DFT results

[r2SCAN] ordered SrSn0.5Si0.5O3 (Fm-3m): energy of formation = -2.7 eV/atom
[r2SCAN] As2Ru3SiY3 (P-62m): energy of formation = -1.1 eV/atom
[PBE] BeMo3 (Pm-3n): energy of formation = 0.0 eV/atom
[r2SCAN] C2HfN4 (I4/mmm): energy of formation = -0.4 eV/atom
[r2SCAN+rVV10] Ca2Pb (Pnma): energy of formation = -0.7 eV/atom; vs experiment: formation enthalpy = -209.2 kJ/mol (orthorhombic, 298 K)
[r2SCAN+rVV10] Br4NaSb (Pnna): energy of formation = -1.0 eV/atom
[r2SCAN] N3ThV (R3c): energy of formation = -1.5 eV/atom
[r2SCAN+rVV10] AlN (F-43m): energy of formation = -1.7 eV/atom; vs experiment: AlN (P63mc): formation enthalpy = -76.47 kcal/mol (single crystal, 298.15 K, direct nitridation calorimetry)
[r2SCAN] Hg2SbSr (Cmcm): energy of formation = -0.5 eV/atom
[r2SCAN] Ba2H6Pt (Fm-3m): energy of formation = -0.6 eV/atom
[r2SCAN] Heusler Cu2HoIn: energy of formation = -0.4 eV/atom
[vdW-DF3-opt2] SScSe2 (Cmcm): energy of formation = -1.2 eV/atom
[r2SCAN+rVV10] Y2Co2I (P63/mmc): energy of formation = -0.6 eV/atom
[r2SCAN] BF6HgLi (P1): energy of formation = -2.6 eV/atom
[r2SCAN] CsRb2 (P63/mmc): energy of formation = 0.0 eV/atom
[PBEsol] ScF3 (Pnma): energy of formation = -3.9 eV/atom; vs experiment: ScF3 (Pm-3m): formation enthalpy = -1629.2 kJ/mol, or -4.2214 eV/atom (298 K)